Mn4FeNi5 (space group #123) | DFT (PBEsol) | transverse acoustic velocity v_T in polycrystalline form 2.634 km s⁻¹ | Debye temperature Θ_D from the average sound velocity 389.2 K
ordered Hf1.5Zr1.5In4 (space group #38) | PET-MAD-S 1.6 (machine-learned potential) | transverse acoustic velocity v_T in polycrystalline form 2.302 km s⁻¹ | Debye temperature Θ_D from the average sound velocity 266.2 K